First-principles data

[r²SCAN] (103) twin interface in NiSi (MnP type) (remark: a lower structure may exist): radius of the largest interstitial hole, to the nearest nucleus = 2.13 Å
[r²SCAN] asymmetric 27.8° grain boundary (2 -8 7)/(-10 4 1) (Σ13) in fcc Ir: radius of the largest interstitial hole, to the nearest nucleus = 2.19 Å
[r²SCAN] Σ9 (221)[1-10] symmetric tilt grain boundary in rock-salt MgO: radius of the largest interstitial hole, to the nearest nucleus = 1.98 Å
[r²SCAN] the asymmetric 52.2° grain boundary (3 -4 0)/(2 -11 10) (Σ75) in fcc Ag (remark: a lower structure may exist; may depend on the cell's size): radius of the largest interstitial hole, to the nearest nucleus = 2.31 Å
[r²SCAN] the Σ57 (774)[1-10] symmetric tilt grain boundary in bcc Mo: radius of the largest interstitial hole, to the nearest nucleus = 2.14 Å
[r²SCAN] Σ3 [1-10] (33-2)_1/(-1 -1 14)_2 asymmetric tilt boundary in a bcc Ta bicrystal: radius of the largest interstitial hole, to the nearest nucleus = 2.03 Å
[r²SCAN] Σ25 (534)[11-2] symmetric tilt grain boundary in CsCl-type NiAl: radius of the largest interstitial hole, to the nearest nucleus = 1.94 Å
[r²SCAN] the (10-11) twin boundary in corundum Al2O3 (remark: a lower structure may exist): radius of the largest interstitial hole, to the nearest nucleus = 1.96 Å
[r²SCAN] Σ73 (830)[001] symmetric tilt grain boundary in fcc Rh: radius of the largest interstitial hole, to the nearest nucleus = 2.17 Å
[r²SCAN] the Σ3 (110)/(114)[1-10] asymmetric tilt grain boundary in fluorite NiSi2: radius of the largest interstitial hole, to the nearest nucleus = 2.46 Å
[r²SCAN] Σ7 (111) twist grain boundary in rock-salt TiN: radius of the largest interstitial hole, to the nearest nucleus = 1.86 Å
[r²SCAN] the Σ73 (981)[-111] symmetric tilt grain boundary in fcc Al (remark: a lower structure may exist; may depend on the cell's size): radius of the largest interstitial hole, to the nearest nucleus = 2.17 Å
[r²SCAN] asymmetric 44.4° grain boundary (1 -11 5)/(-1 -1 1) (Σ21) in fluorite CoSi2: radius of the largest interstitial hole, to the nearest nucleus = 2.30 Å
[r²SCAN] asymmetric 27.8° grain boundary (2 -8 7)/(-10 4 1) (Σ13) in CsCl-type IrAl: radius of the largest interstitial hole, to the nearest nucleus = 2.36 Å
[r²SCAN] (-311)-oriented twin boundary within monoclinic HfO2: radius of the largest interstitial hole, to the nearest nucleus = 2.25 Å
[r²SCAN] Σ13 (320)[001] symmetric tilt grain boundary in diamond-cubic Si: radius of the largest interstitial hole, to the nearest nucleus = 2.53 Å